First-principles data

AgRaLiAs2 (F222) by HSE → computed band gap 0.00 eV
K2AuI5 (C2/m) by vdW-DF-cx → computed band gap 0.58 eV